Simulation summary

We ran transition-state theory on r2SCAN+rVV10 on MoCl5 adsorbed on a full inhibitor layer of phenol (bound by phenol → C6H5O* + ½ H2; 2.6 per nm²), less one molecule per cell, on pristine Mo(110) (1.54 nm² cell) (remark: not checked against measurements; with estimated vibrations) and found that its Arrhenius activation energy of molecular desorption (400 °C) is 6.18 eV, its log10 of the prefactor of molecular desorption in s⁻¹ (400 °C) is 18.1, its log10 of the rate constant of molecular desorption in s⁻¹ (250 °C) is -41.5, its log10 of the rate constant of molecular desorption in s⁻¹ (400 °C) is -28.2 and its log10 of the rate constant of molecular desorption in s⁻¹ (550 °C) is -19.8.
When HfCl4 adsorbed on a full inhibitor layer of butylphosphonic acid (bound by BuPO3H2 + OH* → PC4H10O3* + H2O; 5.4 per nm²), less one molecule per cell, on OH-terminated amorphous Al2O3 (7.2 OH nm⁻²) (1.11 nm² cell) is calculated with transition-state theory on r2SCAN+rVV10 (remark: not checked against measurements; it binds more strongly between the inhibitors; one patch of a glass that a learned potential made; rates may be too high at low temperature; the reference layer relaxed to a lower form; the slab has a lower form; with estimated vibrations), the Arrhenius activation energy of molecular desorption (250 °C) is 0.86 eV, the log10 of the prefactor of molecular desorption in s⁻¹ (250 °C) is 17.6, the log10 of the rate constant of molecular desorption in s⁻¹ (150 °C) is 7.2, the log10 of the rate constant of molecular desorption in s⁻¹ (250 °C) is 9.2 and the log10 of the rate constant of molecular desorption in s⁻¹ (350 °C) is 10.6.
We ran transition-state theory on r2SCAN+rVV10 on Mo(C6H6)2 adsorbed on a full inhibitor layer of (dimethylamino)trimethylsilane (bound by SiMe3(NMe2) → SiC5H14N* + ½ H2; 2.0 per nm²), less one molecule per cell, on bare W(110) (1.48 nm² cell) (remark: not checked against measurements; a structure isn't fully relaxed; with estimated vibrations) and found that its Arrhenius activation energy of molecular desorption (250 °C) is 3.79 eV, its log10 of the prefactor of molecular desorption in s⁻¹ (250 °C) is 17.6, its log10 of the rate constant of molecular desorption in s⁻¹ (150 °C) is -27.6, its log10 of the rate constant of molecular desorption in s⁻¹ (250 °C) is -19.0 and its log10 of the rate constant of molecular desorption in s⁻¹ (350 °C) is -13.1.
When tetrakis(dimethylamido)hafnium adsorbed on a full inhibitor layer of pivalic acid (bound by tBuCOOH + OH* → C5H9O2* + H2O; 2.8 per nm²), less one molecule per cell, on OH-terminated amorphous SiO2 (4.1 OH nm⁻²) (1.45 nm² cell) is calculated with transition-state theory on HSE06-D3(BJ)//r2SCAN+rVV10 (remark: not checked against measurements; one patch of a glass that a learned potential made; the slab has a lower form; with estimated vibrations), the Arrhenius activation energy of molecular desorption (250 °C) is 0.89 eV, the log10 of the rate constant of molecular desorption in s⁻¹ (150 °C) is 8.4, the log10 of the rate constant of molecular desorption in s⁻¹ (250 °C) is 10.5 and the log10 of the rate constant of molecular desorption in s⁻¹ (350 °C) is 11.9.
When (benzene)(1,3-cyclohexadiene)ruthenium adsorbed on a full inhibitor layer of bis(dimethylamino)dimethylsilane (bound by SiMe2(NMe2)2 → SiC6H17N2* + ½ H2; 1.9 per nm²) on pristine Ru(0001) (1.57 nm² cell) is calculated with transition-state theory on optB88-vdW//r2SCAN+rVV10 (remark: not checked against measurements; with estimated vibrations), the Arrhenius activation energy of molecular desorption (250 °C) is 0.79 eV, the log10 of the rate constant of molecular desorption in s⁻¹ (150 °C) is 8.5, the log10 of the rate constant of molecular desorption in s⁻¹ (250 °C) is 10.3 and the log10 of the rate constant of molecular desorption in s⁻¹ (350 °C) is 11.5.
When tetrakis(tert-butoxo)hafnium adsorbed on a full inhibitor layer of (dimethylamino)trimethylsilane (bound by SiMe3(NMe2) + H* → SiC3H9* + C2H7N; 2.5 per nm²) on OH-terminated amorphous HfO2 (6.7 OH nm⁻²) (1.19 nm² cell) is calculated with transition-state theory on r2SCAN+rVV10 (remark: not checked against measurements; crowded by its periodic images; one patch of a glass that a learned potential made; with estimated vibrations), the Arrhenius activation energy of molecular desorption (250 °C) is 0.86 eV, the log10 of the prefactor of molecular desorption in s⁻¹ (250 °C) is 20.8, the log10 of the rate constant of molecular desorption in s⁻¹ (150 °C) is 10.5 and the log10 of the rate constant of molecular desorption in s⁻¹ (250 °C) is 12.5.
When bis(ethylcyclopentadienyl)ruthenium adsorbed on a full inhibitor layer of 1,3-dimethylimidazol-2-ylidene (bound by IMe → C5H7N2* + ½ H2; 3.4 per nm²) on bare Cu(111) (1.48 nm² cell) is calculated with transition-state theory on r2SCAN+rVV10 (remark: not checked against measurements; with estimated vibrations), the Arrhenius activation energy of molecular desorption (250 °C) is 0.62 eV, the log10 of the prefactor of molecular desorption in s⁻¹ (250 °C) is 18.2, the log10 of the rate constant of molecular desorption in s⁻¹ (150 °C) is 10.8 and the log10 of the rate constant of molecular desorption in s⁻¹ (250 °C) is 12.3.
We ran transition-state theory on optB88-vdW//r2SCAN+rVV10 on HfI4 adsorbed on a full inhibitor layer of acetic acid (bound by AcOH + NH2* → C2H3O2* + NH3; 4.3 per nm²), less one molecule per cell, on amorphous Si3N4 with 4.3 NH2 and 4.3 NH per nm² (1.16 nm² cell) (remark: not checked against measurements; one patch of a glass that a learned potential made; the slab has a lower form; with estimated vibrations) and found that its Arrhenius activation energy of molecular desorption (250 °C) is 1.80 eV, its log10 of the rate constant of molecular desorption in s⁻¹ (150 °C) is -2.8, its log10 of the rate constant of molecular desorption in s⁻¹ (250 °C) is 1.3 and its log10 of the rate constant of molecular desorption in s⁻¹ (350 °C) is 4.1.
We ran transition-state theory on rev-vdW-DF2//r2SCAN+rVV10 on (benzene)(1,3-cyclohexadiene)ruthenium adsorbed on a full inhibitor layer of bis(dimethylamino)dimethylsilane (bound by SiMe2(NMe2)2 → SiC4H12N* + C2H6N*; 1.1 per nm²) on bare TiN(100) (1.78 nm² cell) (remark: not checked against measurements; its electronic state is in doubt; with estimated vibrations) and found that its Arrhenius activation energy of molecular desorption (250 °C) is 0.51 eV, its log10 of the rate constant of molecular desorption in s⁻¹ (150 °C) is 11.8 and its log10 of the rate constant of molecular desorption in s⁻¹ (250 °C) is 13.0.